Calculated properties

r2SCAN meta-GGA gives boron arsenide in F-43m, No. 216 (using the BP cell parameters) a reciprocal of the direction-averaged inverse hole effective mass of 0.217 m_0.

r2SCAN meta-GGA predicts that titanium monosilicide in Cmmm, No. 65 has an a of 3.651 Å, a b-axis lattice constant of 4.144 Å, a c lattice constant of 3.808 Å, a mass per unit volume of 4.378 g/cc and an average distance from each atom to its closest neighbor of 2.638 Å. Measurements on TiSi (orthorhombic, Pnma) find a density of 4.24 g/cm³.